formula	symmetry	system	method	remark	result	measured
tetragonal CdHg4Te5	#119	-	Stillinger-Weber (force field)	-	mean atomic volume 33.8 Å³/atom	-
rhombohedral InGaPAs	#160	Si_As center (next to 4 Ga), 1 in every 8 substituted	LDA	doubtful: it includes the strain energy of another functional's geometry	substitution energy 1.24 eV	-
In3AlGaAs5	Cm	(010) surface, 6.3 Å film	PBE	doubtful: it includes the strain energy of another functional's geometry	E_surf 0.53 J/m2	-
orthorhombic W2MoSi6	#21	(001) face, thickness t = 19.9 Å	PET-OMat-S (machine-learned potential)	-	E_surf 1.64 J/m2	-
MgO	R-3m	N substituting for O, under -2.4% of biaxial strain in the (111) plane, 1 in 16	PBE	-	substitution energy 6.07 eV	-
rhombohedral SiSn	#166	Al_Sn center, doped with 12.5% aluminum	RPBE	doubtful	density of states within about 0.4 eV of the Fermi energy 0.203 states/eV per atom	-
monoclinic hafnium titanate	#13	(001) face, thickness t = 7.7 Å	PBE	-	conduction band minimum below the vacuum level 3.77 eV	-
monoclinic Al3GaO6	#8	-	PET-OMAD-S (machine-learned potential)	-	ΔE_mix vs. C2/m Ga2O3 and C2/m Al2O3 15.86 meV per atom	-
CuPt-ordered In2PAs	-	Pb_In center (next to 1 As and 3 P), 1 in every 14 substituted	PBE0	doubtful	net spin magnetic moment per cell 1 μ_B	-
triclinic NbWMo2Ge4Si4	#1	-	SevenNet-l3i5 (machine-learned potential)	-	B0 196 GPa	-
RbKAs2F12	P-1	Sb substituting for As, 1 in 4	PBE0@PBE	-	calculated maximum gap around the Fermi energy 8.377 eV; calculated E_LUMO − E_HOMO 8.377 eV	-
WC-type TaC	P-6m2	(11-20) surface, 10.6 Å film	PBEsol	-	E_surf 2.87 J/m2	TaC (phase not stated): mean surface energy 1.29 J/m² (1373 K)
hexagonal YGa2	#191	Al_Ga center, 1 in every 16 substituted	vdW-DF-cx	doubtful: it includes the strain energy of another functional's geometry	substitution energy 0.32 eV	-
AuSn2	Pbca	(100) surface, 10.6 Å film	PBE	-	density of states within about 0.2 eV of the Fermi energy 0.451 states/eV per atom	-
orthorhombic PtNiSi2	#31	(100) face, thickness t = 10.5 Å	PBEsol	-	density of states within about 0.2 eV of the Fermi energy 0.354 states/eV per atom	-
trigonal InGaSSe	#156	ultrathin sheet, thickness of 3 layers	HSE06@PBE	doubtful	conduction band minimum below the vacuum level 4.24 eV	-
monoclinic HfZr4Ti2N7	#8	-	PBEsol	-	E_form -1.93 eV per atom	-
monoclinic indium monotelluride	#12	(010) face, thickness t = 8.9 Å	HSE06	-	conduction band minimum below the vacuum level 4.24 eV	-
hexagonal molybdenum mononitride	#194	(11-20) face, thickness t = 7.1 Å	PBEsol	-	density of states within about 0.2 eV of the Fermi energy 0.602 states/eV per atom	-
monoclinic AlNbN2Br2	#6	ultrathin sheet, 1-layer	rSCAN	doubtful: it includes the strain energy of another functional's geometry	E_form -1.02 eV per atom	-
PtPdZn2	Cmcm	-	PBE	doubtful: it includes the strain energy of another functional's geometry	E_form -0.54 eV per atom	-
LaY	P-6m2	(11-20) surface, 5.3 Å film	PBE	-	density of states within about 0.2 eV of the Fermi energy 1.914 states/eV per atom	-
alpha-copper indium diselenide	-	-	HSEsol	-	calculated minimum direct band gap 0.665 eV	band gap 1.04 eV (chalcopyrite, 300 K)
PtCoO2	R-3m	(11-20) surface, 5.7 Å film	PBE	-	mean nearest-neighbour distance 1.897 angstrom; distance between the top and bottom atomic planes of the slab 4.258 angstrom; shortest nearest-neighbor distance 1.859 angstrom	-